Calculated properties

crystal	space group	method	result	observed
FeCo3Ge2	Immm	DFT (r2SCAN)	calculated density 8.91 g/cm^3; cohesive energy 4.53 eV per atom; electronic density of states at the Fermi level N(EF) 0.16 per eV per atom	-
Lu₃GaGe	Pmc2₁, #26	DFT (r2SCAN)	calculated density 9.75 g/cm^3; energy above the convex hull of competing phases 40 meV/atom; cohesive energy 4.66 eV per atom; electronic density of states at the Fermi level N(EF) 0.31 per eV per atom	-
cubic Laves phase SrPd₂	-	DFT (r2SCAN)	calculated density 8.23 g/cm^3; cohesive energy 3.99 eV per atom; electronic density of states at the Fermi level N(EF) 0.32 per eV per atom	density = 8.474 g/cm³ (Cu2Mg type (C15))
L11 NiCu	-	DFT (r2SCAN)	calculated density 9.33 g/cm^3; energy above the convex hull of competing phases 39 meV/atom; cohesive energy 4.23 eV per atom; electronic density of states at the Fermi level N(EF) 0.58 per eV per atom	-